Simulation summary

We ran RPA@PBEsol on VB4 [Immm] (remark: doubtful: it includes the strain energy of another functional's geometry) and found that its E_f is -0.27 eV/atom.
When InNiY [C2/m, #12] is calculated with MS0 (remark: doubtful: it includes the strain energy of another functional's geometry), the E_f is -0.54 eV/atom.
When CuTiN2 [Pnma] is calculated with PET-OMat-S (machine-learned potential), the E_f is -0.59 eV/atom.
When Cu2GeTe3 [Immm] is calculated with r2SCAN meta-GGA, the E_f is 0.02 eV/atom. As measured, Cu2GeTe3 (phase not stated) has a formation enthalpy of -92 kJ/mol (298 K, EMF).
When AgAlMg2Te4 [I-42m, #121] is calculated with r2SCAN meta-GGA, the E_f is -0.74 eV/atom.
When Cu2IrNi3 [P-3m1, #164] is calculated with PET-OMat-S (machine-learned potential), the E_f is 0.05 eV/atom.
When ZrV2WN2 [I-4m2] is calculated with r2SCAN+SOC (remark: doubtful: it includes the strain energy of another functional's geometry), the E_f is -0.89 eV/atom.
When ZrTaNbMoS8 [Cm] is calculated with rev-vdW-DF2, the E_f is -1.19 eV/atom.
We ran WC on Au3CsNa2Sb2 [R-3m, #166] and found that its E_f is -0.40 eV/atom.
We ran r2SCAN meta-GGA on CuO8S2Sc [C2/m, #12] and found that its E_f is -1.90 eV/atom.
When C12H16ZnN2S8 [C2/m, #12] is calculated with PET-OMAD-S+D3(BJ) (machine-learned potential), the E_f is -0.04 eV/atom.
We ran SOGGA on Br6MgSr2 [C2/m, #12] (remark: doubtful: it includes the strain energy of another functional's geometry) and found that its E_f is -1.99 eV/atom.
When Al3NiRu [P3m1, #156] is calculated with rSCAN, the E_f is -0.56 eV/atom.
We ran MACE-MPA-0 (machine-learned potential) on B2FeIrSc [I-4m2, #119] and found that its E_f is -0.56 eV/atom.
When B2Co9Ge4 [I-42m, #121] is calculated with r2SCAN meta-GGA, the E_f is -0.15 eV/atom.
We ran r2SCAN+rVV10 on As3Hf8Ni4P [Cm, #8] (remark: doubtful: it includes the strain energy of another functional's geometry) and found that its E_f is -0.92 eV/atom.
When Al6Ti [C2/m, #12] is calculated with HSE06 hybrid DFT, the E_f is -0.11 eV/atom.
When AgAl6CuIr2 [P3m1, #156] is calculated with MACE-MPA-0 (machine-learned potential), the E_f is -0.46 eV/atom.
We ran r2SCAN meta-GGA on Co3GeNb2 [P63/mmc, #194] (remark: doubtful: it includes the strain energy of another functional's geometry) and found that its E_f is -0.23 eV/atom.
We ran r2SCAN meta-GGA on Ir2Pd3RuSi3 [Ima2, #46] and found that its E_f is -0.51 eV/atom.
We ran HSE06 hybrid DFT on Os7W6 [R-3m, #166] (remark: doubtful: it includes the strain energy of another functional's geometry) and found that its E_f is 0.25 eV/atom.
We ran r2SCAN meta-GGA on CuIrNbRu [Pmmm, #47] and found that its E_f is -0.27 eV/atom.
We ran MACE-MPA-0 (machine-learned potential) on Al4AsNP2 [P3m1, #156] and found that its E_f is -0.58 eV/atom.
We ran DFT (PBEsol) on O6SrTeZr [P312, #149] and found that its E_f is -2.44 eV/atom.
We ran BLYP+D3 on stannite CdCu2GeSe4 (remark: doubtful: it includes the strain energy of another functional's geometry) and found that its E_f is -0.36 eV/atom.
When W2Re2S5Te3 [P3m1] is calculated with WC (remark: doubtful: it includes the strain energy of another functional's geometry), the E_f is -0.36 eV/atom.
We ran r2SCAN meta-GGA on CoLu [Pm-3m, #221] and found that its E_f is -0.22 eV/atom.
We ran DFT-LDA on Hf3O8Zr [R-3m, #166] (remark: doubtful: it includes the strain energy of another functional's geometry) and found that its E_f is -3.98 eV/atom.
When Pb5STe5Zn [P3m1, #156] is calculated with HSE06 hybrid DFT (remark: doubtful: it includes the strain energy of another functional's geometry), the E_f is -0.35 eV/atom.
When Ag3PS4 [P-43m, #215] is calculated with PET-OMAD-S (machine-learned potential), the E_f is -0.16 eV/atom.
When IrMg3O6 [R-3, #148] is calculated with DFT (PBEsol), the E_f is -1.93 eV/atom.
We ran rSCAN on KSc2I6 [P-31m] (remark: doubtful: it includes the strain energy of another functional's geometry) and found that its E_f is -1.57 eV/atom.